Formula  Symmetry  System  Functional  Result
trigonal RhCdTlCl6  No. 149  -  PBEsol+DMFT  largest long-lived d-shell local moment in the paramagnetic state 0.000 μB; largest instantaneous d-electron local moment 1.093 μB
tetragonal RhTaTi2  No. 123  -  PBEsol+DMFT  largest long-lived d-shell local moment in the paramagnetic state 0.117 μB; largest instantaneous d-electron local moment 1.603 μB; quasiparticle mass enhancement 1.120
cubic AlRu2Si  No. 225  -0.5% [110] uniaxial strain  PBEsol+DMFT  largest long-lived d-shell local moment in the paramagnetic state 0.056 μB; largest instantaneous d-electron local moment 1.375 μB; quasiparticle mass enhancement 1.120
tetragonal CuNiN  No. 129  external pressure of 12 GPa  PBEsol+DMFT  largest long-lived d-shell local moment in the paramagnetic state 0.128 μB; largest instantaneous d-electron local moment 1.138 μB; quasiparticle mass enhancement 1.223
monoclinic ZrTiS3Se  No. 8  -  PBEsol+DMFT  largest long-lived d-shell local moment in the paramagnetic state 0.000 μB; largest instantaneous d-electron local moment 1.442 μB
hexagonal Zr2TiN3  No. 194  -  PBEsol+DMFT  largest long-lived d-shell local moment in the paramagnetic state 0.132 μB; largest instantaneous d-electron local moment 1.447 μB; quasiparticle mass enhancement 1.110
orthorhombic In2CrSbO8  No. 65  -  PBEsol+DMFT  largest long-lived d-shell local moment in the paramagnetic state 1.128 μB; largest instantaneous d-electron local moment 1.867 μB
BaNiPF  P4/nmm  +1.6% biaxial strain in the (001) plane, other dimensions held  PBEsol+DMFT  largest long-lived d-shell local moment in the paramagnetic state 0.029 μB; largest instantaneous d-electron local moment 0.922 μB; quasiparticle mass enhancement 1.122